When RuRhPt4Al6 [I4/mmm] is calculated with r²SCAN, the energy of formation is -1.01 eV/atom.